First-principles data

Formula & Space group & Functional & Density of states at the Fermi level with spin-orbit coupling [per eV per atom] \\
\hline
Sr$_{2}$Ag$_{4}$InBi$_{3}$ & P$\bar{4}$m2 & r2SCAN+rVV10 & 0.24 \\